Simulation summary

Calculations on AgCuF6 (space group R-3) (+1.2% (11-20) biaxial strain) with DFT-r2SCAN yield a lowest optical phonon at the zone centre (negative if imaginary) of 123.9 cm⁻¹.
Calculations on titanium disulfide (TiS2) (space group R3m) (using the TiSe2 cell parameters) with rVV10 yield a density of states within about 0.2 eV of the Fermi level of 0.992 states/eV per atom and a mean Fermi velocity of 0.903 10⁵ m/s.